Task: estimate the transition-state theory on r²SCAN+rVV10 result for a single cobalt adatom on Al(111) whose surface layer is a quarter Mn (remark: not checked against measurements; the adatom is metastable, as it's lower once it enters or rearranges the surface; the adatom is partly embedded, or the surface buckles under it; functionals disagree on its spin; the added element's arrangement is assumed; the prefactor is assumed, and may be tenfold off).
Answer: per-path rate constant for hopping in the lowest-barrier direction at 25 °C 20000 s⁻¹, per-path rate constant for hopping in the lowest-barrier direction at 100 °C 1.3e+06 s⁻¹, per-path rate constant for hopping in the lowest-barrier direction at 250 °C 1.6e+08 s⁻¹ and per-path rate constant for hopping in the lowest-barrier direction at 400 °C 2.4e+09 s⁻¹